crystal  space group  theory  formation energy from the elements [eV atom⁻¹]
AgSc3Sb2Te2  R3m  r2SCAN  -1.0